Ba2In6Sn in P-3m1, no. 164 by PBEsol -> formation energy -0.41 eV/atom
Sr2Ag2In, thin film exposing the (101) face, about 9 Å thick (on the ordered crystal's own axes), with Ca for the outermost Sr by PBEsol -> mean distance to the nearest neighbour 2.923 Å, height between the outermost atoms 8.282 Å, distance from a replaced site to the nearest atom of the rest of the film 2.899 Å